First-principles data

1. sodium lithium tantalum sulfide Na2LiTaS4 (P-42m), uniaxial [100] strain of +2%, laterally clamped: PET-OMat-S+D3(BJ) (machine-learned potential) (remark: without LO-TO splitting) highest Γ-point phonon frequency 466 cm⁻¹